Computed values

MnRh4NiGa2 (P4/mmm), neutral point defect V(Ga) (site 1 of 2), 32-atom supercell / PBEsol+DMFT / largest lasting moment of a d shell in the paramagnet 3.813 μB / largest instantaneous moment of a d shell 3.947 μB
Pt8Cu (I4/mmm), point defect Ni(Pt) (next to 2 Cu and 10 Pt), x_Ni = 12.5% / PBEsol+DMFT / largest lasting moment of a d shell in the paramagnet 0.440 μB / largest instantaneous moment of a d shell 1.060 μB
Heusler FeCo2Ge (Fm-3m) / PBEsol+DMFT / largest lasting moment of a d shell in the paramagnet 2.574 μB / largest instantaneous moment of a d shell 2.761 μB
ZrMn6AlSn5 (P-6m2) / PBEsol+DMFT / largest lasting moment of a d shell in the paramagnet 2.222 μB / largest instantaneous moment of a d shell 2.796 μB
Hf3Ru4Al (R-3m) / PBEsol+DMFT / largest lasting moment of a d shell in the paramagnet 0.016 μB / largest instantaneous moment of a d shell 1.440 μB
CaCo2Sb2 (I4/mmm), (101) surface, film 11.8 angstroms in thickness / PBEsol+DMFT / largest lasting moment of a d shell in the paramagnet 1.357 μB / largest instantaneous moment of a d shell 1.721 μB / mass enhancement of the quasiparticles 3.665
Co5Si (P4/mmm), (110) surface, film 7.3 angstroms in thickness / PBEsol+DMFT / largest lasting moment of a d shell in the paramagnet 1.449 μB / largest instantaneous moment of a d shell 1.816 μB / mass enhancement of the quasiparticles 3.299
SbVS4 (C2/m), freestanding sheet, 1-layer slab / PBEsol+DMFT / largest lasting moment of a d shell in the paramagnet 1.588 μB / largest instantaneous moment of a d shell 2.180 μB / mass enhancement of the quasiparticles 3.248
Heusler Co2MnGa (Fm-3m) / PBEsol+DMFT / largest lasting moment of a d shell in the paramagnet 3.293 μB / largest instantaneous moment of a d shell 3.505 μB
Rb2LiCrBr6 (P-3m1) / PBEsol+DMFT / largest lasting moment of a d shell in the paramagnet 3.164 μB / largest instantaneous moment of a d shell 3.334 μB
V2WFe4Ga (Pmmm) / PBEsol+DMFT / largest lasting moment of a d shell in the paramagnet 1.441 μB / largest instantaneous moment of a d shell 2.101 μB
Hf2Zr2MoC5 (R3m), neutral point defect V(C) (site 4 of 5), 30-atom supercell / PBEsol+DMFT / largest lasting moment of a d shell in the paramagnet 0.093 μB / largest instantaneous moment of a d shell 1.723 μB
NiTeO4 (Imma), neutral point defect V(O) (next to 1 Ni and 2 Te), 24-atom supercell / PBEsol+DMFT (remark: not the ground state) / largest lasting moment of a d shell in the paramagnet 1.868 μB / largest instantaneous moment of a d shell 1.909 μB
MgNi2In4 (R-3m) / PBEsol+DMFT / largest lasting moment of a d shell in the paramagnet 0.047 μB / largest instantaneous moment of a d shell 0.932 μB / mass enhancement of the quasiparticles 1.116
W (Pm-3n), vanadium on a lattice site (12-fold site), 1 of 32 replaced / PBEsol+DMFT / largest lasting moment of a d shell in the paramagnet 0.088 μB / largest instantaneous moment of a d shell 1.805 μB
HfV2B6 (P6/mmm), (10-10) surface, film 4.6 angstroms in thickness / PBEsol+DMFT / largest lasting moment of a d shell in the paramagnet 0.301 μB / largest instantaneous moment of a d shell 1.833 μB / mass enhancement of the quasiparticles 1.251
CuCo2Ge2 (P2/c) / PBEsol+DMFT / largest lasting moment of a d shell in the paramagnet 0.224 μB / largest instantaneous moment of a d shell 1.377 μB
TaFeB (P-62m), (10-10) surface, film 5.1 angstroms in thickness / PBEsol+DMFT / largest lasting moment of a d shell in the paramagnet 0.879 μB / largest instantaneous moment of a d shell 1.968 μB / mass enhancement of the quasiparticles 1.714
MnFePt6Ni (Fmm2) / PBEsol+DMFT / largest lasting moment of a d shell in the paramagnet 3.699 μB / largest instantaneous moment of a d shell 3.847 μB
TiAu2Ga (P4/mmm) / PBEsol+DMFT / largest lasting moment of a d shell in the paramagnet 0.483 μB / largest instantaneous moment of a d shell 1.673 μB
Fe2Co (P-3m1) / PBEsol+DMFT / largest lasting moment of a d shell in the paramagnet 1.921 μB / largest instantaneous moment of a d shell 2.419 μB
TaMnB4 (P6/mmm), point defect Cr(Mn), 1 of 8 replaced / PBEsol+DMFT / largest lasting moment of a d shell in the paramagnet 1.705 μB / largest instantaneous moment of a d shell 2.434 μB
KRuPb2O6 (P2_1/c), (010) surface, film 9.4 angstroms in thickness / PBEsol+DMFT / largest lasting moment of a d shell in the paramagnet 1.323 μB / largest instantaneous moment of a d shell 1.951 μB
Nb3N2 (R-3c), (10-11) surface, 4.3 Å film / PBEsol+DMFT / largest lasting moment of a d shell in the paramagnet 0.053 μB / largest instantaneous moment of a d shell 1.662 μB / mass enhancement of the quasiparticles 1.089